Calculations on VAuCu₂Se₄ in P3₁, No. 144 (temperature: 600, bands: hse06, doping: 19) with Boltzmann transport at a constant relaxation time (r2SCAN's bands fitted to HSE06's, with spin-orbit coupling) yield a Seebeck coefficient with 10¹⁹ electrons per cm³ at 600 K from the bands alone of -570 μV/K, a conductivity mass with 10¹⁹ electrons per cm³ at 600 K of 10.23 mₑ, a complexity factor with 10¹⁹ electrons per cm³ at 600 K of 0.3, a peak power factor with electrons at 600 K for 10 fs of 7.3 μW/(cm K²), a peak power factor with electrons at 600 K for 10 fs along the best axis of 8.0 μW/(cm K²) and a ratio of the best axis's peak power factor with electrons at 600 K to the worst axis's at that doping of 1.2.

Calculations on CdHgTe₂ in I4̄2d, No. 122 (temperature: 600, bands: hse06, doping: 19) with Boltzmann transport at a constant relaxation time (r2SCAN's bands fitted to HSE06's, with spin-orbit coupling) yield a Seebeck coefficient with 10¹⁹ electrons per cm³ at 600 K from the bands alone of -82 μV/K, a conductivity mass with 10¹⁹ electrons per cm³ at 600 K of 0.09 mₑ, a complexity factor with 10¹⁹ electrons per cm³ at 600 K of 0.6, a peak power factor with electrons at 600 K for 10 fs of 2.1 μW/(cm K²), a peak power factor with electrons at 600 K for 10 fs along the best axis of 2.2 μW/(cm K²) and a ratio of the best axis's peak power factor with electrons at 600 K to the worst axis's at that doping of 1.0.

With Boltzmann transport at a constant relaxation time (r2SCAN's bands fitted to HSE06's, with spin-orbit coupling), we obtain for Bi₂Te₃ in P3̄m1, No. 164 (temperature: 600, bands: hse06, doping: 19) a Seebeck coefficient with 10¹⁹ electrons per cm³ at 600 K from the bands alone of -111 μV/K, a conductivity mass with 10¹⁹ electrons per cm³ at 600 K of 0.18 mₑ, a complexity factor with 10¹⁹ electrons per cm³ at 600 K of 1.9, a peak power factor with electrons at 600 K for 10 fs of 6.8 μW/(cm K²), a peak power factor with electrons at 600 K for 10 fs along the best axis of 10.3 μW/(cm K²) and a ratio of the best axis's peak power factor with electrons at 600 K to the worst axis's at that doping of 1000.

With Boltzmann transport at a constant relaxation time (r2SCAN's bands fitted to HSE06's, with spin-orbit coupling), we obtain for Ir₇SnCuBi₄Te₃Se₈ in R3, No. 146 (temperature: 600, bands: hse06, doping: 19) a Seebeck coefficient with 10¹⁹ electrons per cm³ at 600 K from the bands alone of -433 μV/K, a conductivity mass with 10¹⁹ electrons per cm³ at 600 K of 0.94 mₑ, a complexity factor with 10¹⁹ electrons per cm³ at 600 K of 1.9, a peak power factor with electrons at 600 K for 10 fs of 23.5 μW/(cm K²), a peak power factor with electrons at 600 K for 10 fs along the best axis of 24.3 μW/(cm K²) and a ratio of the best axis's peak power factor with electrons at 600 K to the worst axis's at that doping of 1.1.

With Boltzmann transport at a constant relaxation time (r2SCAN's bands fitted to HSE06's, with spin-orbit coupling), we obtain for Cd₅Mg₃Se₁₆ in R3̄, No. 148 (temperature: 600, bands: hse06, doping: 19) a Seebeck coefficient with 10¹⁹ electrons per cm³ at 600 K from the bands alone of -466 μV/K, a conductivity mass with 10¹⁹ electrons per cm³ at 600 K of 0.78 mₑ, a complexity factor with 10¹⁹ electrons per cm³ at 600 K of 3.7, a peak power factor with electrons at 600 K for 10 fs of 36.5 μW/(cm K²), a peak power factor with electrons at 600 K for 10 fs along the best axis of 38.1 μW/(cm K²) and a ratio of the best axis's peak power factor with electrons at 600 K to the worst axis's at that doping of 1.1.

With Boltzmann transport at a constant relaxation time (r2SCAN's bands fitted to HSE06's, with spin-orbit coupling), we obtain for BiSb₃Te₆ in R3̄m, No. 166 (temperature: 600, bands: hse06, doping: 19) a Seebeck coefficient with 10¹⁹ electrons per cm³ at 600 K from the bands alone of -67 μV/K, a conductivity mass with 10¹⁹ electrons per cm³ at 600 K of 0.21 mₑ, a complexity factor with 10¹⁹ electrons per cm³ at 600 K of 3.6, a peak power factor with electrons at 600 K for 10 fs of 15.0 μW/(cm K²), a peak power factor with electrons at 600 K for 10 fs along the best axis of 27.3 μW/(cm K²) and a ratio of the best axis's peak power factor with electrons at 600 K to the worst axis's at that doping of 1.4.

With Boltzmann transport at a constant relaxation time (r2SCAN's bands fitted to HSE06's, with spin-orbit coupling), we obtain for hexagonal GeSb2Te4 in R-3m (temperature: 600, bands: hse06, doping: 19) a Seebeck coefficient with 10¹⁹ electrons per cm³ at 600 K from the bands alone of -255 μV/K, a conductivity mass with 10¹⁹ electrons per cm³ at 600 K of 0.24 mₑ, a complexity factor with 10¹⁹ electrons per cm³ at 600 K of 2.1, a peak power factor with electrons at 600 K for 10 fs of 75.3 μW/(cm K²), a peak power factor with electrons at 600 K for 10 fs along the best axis of 82.0 μW/(cm K²) and a ratio of the best axis's peak power factor with electrons at 600 K to the worst axis's at that doping of 1.1.